Calculated properties

Ti2Au in I4/mmm, (001) surface, 11.1 Å film by DFT-PBEsol -> electron work function 4.17 eV
Ti6IrGe2 in P-62m by TASK -> density of states within about 0.4 eV of the Fermi energy 0.889 states/eV per atom
Mg3S2Se in Cm by DFT-PBEsol -> hole conductivity effective mass (directional harmonic mean) 0.637 m_0
ZnIrMg in I4mm, No. 107, (110) surface, d_slab = 8.9 Å by PET-OMAD-S (machine-learned potential) -> surface formation energy 1.55 J m⁻²
CdCoC2O6 in R-3, neutral F interstitial, 40-atom cell, from the pure elements by DFT-HSE06 (remark: doubtful: it includes the strain energy of another functional's geometry) -> formation enthalpy 0.89 eV
VMo2Se2Te4 in P3m1, No. 156, As atom occupying a Se lattice site (As_{Se}) (site 1 of 2), on 1 of 8 sublattice sites by PBEsol+DMFT -> largest local d moment surviving at long times in the paramagnet 0.643 μB, largest equal-time local magnetic moment of any d shell 1.927 μB
In3Ga5P8 in Pmm2, neutral In vacancy (site 2 of 2), 32-atom cell by DFT-HSE06 -> calculated largest gap near EF 1.510 eV, calculated occupied-unoccupied gap 0.000 eV
ZnCdGeO4 in Imma, No. 74, Hg atom occupying a Zn lattice site (HgZn), on 1 of 4 sublattice sites by OFR2 (remark: doubtful: it includes the strain energy of another functional's geometry) -> substitution energy E_sub 2.88 eV
Al8CaSr3 in P3m1, No. 156, neutral N interstitial (N_{i}), 36-atom supercell by DFT-HSE06 -> density of states within about 0.4 eV of the Fermi energy 0.386 states/eV per atom
VMoF6 in R-3, (10-10) surface, 4.5 Å film by DFT-r2SCAN -> maximum local spin moment 1.949 μB
MgBaAsH in P3m1, No. 156, (11-20) surface, d_slab = 6.8 Å by DFT-PBEsol -> VBM depth below vacuum 4.24 eV
TlRuF6 in R-3, No. 148, Ir atom occupying a Ru lattice site (IrRu), on 1 of 4 sublattice sites by DFT (LDA) (remark: doubtful) -> calculated largest gap near EF 0.356 eV, calculated occupied-unoccupied gap 0.000 eV